Simulation summary

Compound  Symmetry  Functional  Result
Cs2(OH)Br  No. 11  r2SCAN+rVV10  net magnetic moment μ 0.00 μB per atom
Li2MnOS  No. 139  r2SCAN  maximum altermagnetic spin splitting 0.64 eV; mean altermagnetic spin-splitting energy ⟨ΔE⟩ 0.083 eV; altermagnetic (AM) stabilisation energy ΔE = min(E_non-AM) − min(EAM) 4.4 meV per magnetic atom
BaPaUO6  No. 19  r2SCAN+U  net magnetic moment μ 0.00 μB per atom
NaBeN  No. 194  PBE  atomic volume 10.2 Å³/atom
SrRu3Ga2  No. 191  r2SCAN  theoretical density 8.25 g/cm^3; E_hull (compound itself excluded from the hull) 130 meV/atom; crystal binding energy relative to isolated atoms 4.57 eV per atom; total density of states (TDOS) at EF 0.59 per eV per atom
CoZn  P4/mmm  r2SCAN  ΔEf 0.00 eV per atom
6H-SrMnO3  -  r2SCAN+U  theoretical density 5.56 g/cm^3; E_hull (compound itself excluded from the hull) 7 meV/atom
K2Li2TiS4  No. 132  DD-RSH-CAM  computed bandgap 4.71 eV
Ca6Pd2Zn  P-62m  PBEsol  atomic volume 27.1 Å³/atom
TaIrB  No. 62  PBE  atomic volume 12.8 Å³/atom
K3Si5B11  No. 8  r2SCAN+rVV10  atomic volume 13.7 Å³/atom
NaBe2N2  No. 140  r2SCAN  ΔEf -0.56 eV per atom
CeIrGe  No. 109  r2SCAN  net magnetic moment μ 0.02 μB per atom
TbNi2Ga  Pmma  PBE  theoretical density 8.72 g/cm^3; E_hull (compound itself excluded from the hull) 5 meV/atom; total density of states (TDOS) at EF 0.49 per eV per atom
LiScZrO4  No. 26  r2SCAN  theoretical density 4.13 g/cm^3; crystal binding energy relative to isolated atoms 6.65 eV per atom
Li2CrHO2  No. 44  r2SCAN  ΔEf -1.74 eV per atom